{"formula": "KNdW2O8", "sg": "C2/m, #12", "case": "(010) slab, terminated by Nd over 2 O and W", "xc": "DFT (r2SCAN)", "surface energy σ [J/m^2]": 0.9}
{"formula": "LaAu2GaSn", "sg": "P4/nmm, #129", "case": "(100) slab, terminated by LaAu2GaSn over LaAu2GaSn", "xc": "DFT (r2SCAN)", "surface energy σ [J/m^2]": 1.0}
{"formula": "Cu9O2(PO4)4(OH)2", "sg": "P-1, #2", "case": "(01-1) slab, terminated by O over Cu", "xc": "DFT (r2SCAN)", "surface energy σ [J/m^2]": 0.6}
{"formula": "SmPtSn", "sg": "Pnma, #62", "case": "(001) slab, terminated by Sm over PtSn", "xc": "DFT (r2SCAN)", "surface energy σ [J/m^2]": 1.3}
{"formula": "L12 TaRh3", "sg": "Pm-3m", "case": "(111) surface, ending in TaRh3 over TaRh3", "xc": "DFT (r2SCAN)", "surface energy σ [J/m^2]": 2.6}
{"formula": "ErPtBi", "sg": "F-43m", "case": "(100) surface, ending in half a plane of Pt over ErBi", "xc": "DFT (r2SCAN)", "surface energy σ [J/m^2]": 1.1}
{"formula": "Ca5Zn2In", "sg": "I4/mcm, #140", "case": "(102) slab, terminated by CaZn over Ca", "xc": "DFT (r2SCAN)", "surface energy σ [J/m^2]": 0.6}
{"formula": "HfCu2P2", "sg": "P-3m1, #164", "case": "(10-12) slab, terminated by P over Cu", "xc": "DFT (r2SCAN)", "surface energy σ [J/m^2]": 0.9}
{"formula": "Sc2VIr5B2", "sg": "P4/mbm, #127", "case": "(110) slab, terminated by a half layer of V over ScIr2", "xc": "DFT (r2SCAN)", "surface energy σ [J/m^2]": 2.6}
{"formula": "InAlVF6", "sg": "P312, #149", "case": "(2-1-14) slab, terminated by F over InAlVF4", "xc": "r2SCAN+U", "surface energy σ [J/m^2]": 0.4}
{"formula": "Zr5N2", "sg": "C2/c, #15", "case": "(20-1) slab, terminated by a half layer of N over 2 Zr", "xc": "DFT (r2SCAN)", "surface energy σ [J/m^2]": 2.2}
{"formula": "Sc4Rh2Pd", "sg": "R-3m, #166", "case": "(10-11) slab, terminated by Sc over Rh, Sc and Pd", "xc": "DFT (r2SCAN)", "surface energy σ [J/m^2]": 1.6}
{"formula": "C1b MnPtSb", "case": "(100) slab, terminated by a half layer of Pt over MnSb", "xc": "DFT (r2SCAN)", "surface energy σ [J/m^2]": 1.2}
{"formula": "LaZnAsO", "sg": "R-3m, #166", "case": "(10-11) slab, terminated by Zn over As and O", "xc": "DFT (r2SCAN)", "surface energy σ [J/m^2]": 0.9}
{"formula": "La6SiP2Se3", "sg": "C2/m, #12", "case": "(001) slab, terminated by a half layer of Si over La", "xc": "r2SCAN+rVV10", "surface energy σ [J/m^2]": 1.4}
{"formula": "Cs2U2O7", "sg": "C2/m, #12", "case": "(010) slab, terminated by Cs2U2O7 over Cs2U2O7", "xc": "DFT (r2SCAN)", "surface energy σ [J/m^2]": 0.5}
{"formula": "LiRuF6", "sg": "R-3, #148", "case": "(10-14) slab, terminated by F over F", "xc": "DFT (r2SCAN)", "surface energy σ [J/m^2]": 0.2}
{"formula": "Sr3Fe2O7", "sg": "I4/mmm, #139", "case": "(101) slab, terminated by a half layer of O over FeO, O and Sr", "xc": "DFT (r2SCAN)", "surface energy σ [J/m^2]": 1.1}
{"formula": "Ta4AlC3", "sg": "P63/mmc", "case": "(10-10) surface, ending in Ta2AlC2 over Ta4C2", "xc": "DFT (r2SCAN)", "surface energy σ [J/m^2]": 2.9}
{"formula": "CoAl2Si2", "sg": "C2/m, #12", "case": "(010) slab, terminated by CoAl2Si2 over CoAl2Si2", "xc": "DFT (r2SCAN)", "surface energy σ [J/m^2]": 1.3}
{"formula": "Cu2C3S3", "sg": "P-1, #2", "case": "(100) slab, terminated by a half layer of Cu over S", "xc": "DFT (r2SCAN)", "surface energy σ [J/m^2]": 0.3}
{"formula": "NdCuSi", "sg": "P63/mmc, #194", "case": "(0001) slab, terminated by a half layer of Nd over CuSi", "xc": "DFT (r2SCAN)", "surface energy σ [J/m^2]": 1.5}
{"formula": "HoIr2Si2", "sg": "P4/nmm", "case": "(101) surface, ending in half a plane of Ho over IrSi", "xc": "DFT (r2SCAN)", "surface energy σ [J/m^2]": 1.9}
{"formula": "Al2(B3O7)(OH)", "sg": "Pnma, #62", "case": "(001) slab, terminated by O over 2 Al", "xc": "DFT (r2SCAN)", "surface energy σ [J/m^2]": 1.0}
{"formula": "Cr3Si-type Mo3Pt", "case": "(100) slab, terminated by a half layer of Mo over Mo2Pt", "xc": "DFT (r2SCAN)", "surface energy σ [J/m^2]": 2.9}
{"formula": "NdMgSn", "sg": "I4/mmm, #139", "case": "(110) slab, terminated by a half layer of Mg over NdSn", "xc": "DFT (r2SCAN)", "surface energy σ [J/m^2]": 1.0}
{"formula": "La4IrO7", "sg": "C2/m", "case": "(20-1) surface, ending in O over La", "xc": "DFT (r2SCAN)", "surface energy σ [J/m^2]": 0.7}
{"formula": "Ba2TiS4", "sg": "Pnma, #62", "case": "(100) slab, terminated by Ba over 2 S, S, Ti and BaS", "xc": "r2SCAN+rVV10", "surface energy σ [J/m^2]": 0.7}
{"formula": "α-Ta", "case": "(100) slab, terminated by Ta over Ta", "xc": "DFT (r2SCAN)", "surface energy σ [J/m^2]": 2.7, "experimental value": "Ta (Im-3m): mean surface energy 2.5 J/m² (solid-vapor, at the melting point)"}
{"formula": "BaAu2", "sg": "P6/mmm", "case": "(0001) surface, ending in half a plane of Au over Ba", "xc": "DFT (r2SCAN)", "surface energy σ [J/m^2]": 0.8}
{"formula": "AgBiF4", "sg": "I41/amd, #141", "case": "(110) slab, terminated by 2 F over AgBi", "xc": "DFT (r2SCAN)", "surface energy σ [J/m^2]": 0.5}
{"formula": "MgRhTeO6", "sg": "P-31c, #163", "case": "(10-12) slab, terminated by 2 O over 2 O and RhTe", "xc": "DFT (r2SCAN)", "surface energy σ [J/m^2]": 1.0}